Task: estimate the r2SCAN result for Zr3O2 (P3121, #152).
Answer: energy of formation -2.3 eV/atom